rev-vdW-DF2 predicts that the reaction of adsorbed Al(CH₃)₂ with adsorbed RuCl₂(CO)₃ to form adsorbed Al(CH₃)₂Cl and RuCl(CO)₃ on Ru(0001) (remark: this method missed its lab check; only an estimate, as no saddle converged) has an E_TS − E_IS, with the reactants adsorbed separately as the initial state of 0.17 eV.
optB88-vdW//rev-vdW-DF2 gives the surface reaction Al(CH₃)₃Cl(ads) + Rh(CO)₂(ads) → Al(CH₃)₂Cl(ads) + Rh(CH₃)(CO)₂(ads) on Al/Rh-terminated RhAl(110) (remark: the same calculation in rev-vdW-DF2 missed its lab check; a pose with a barely broken bond is lower) an E_TS − E_IS, with the reactants adsorbed separately as the initial state of 0.58 eV.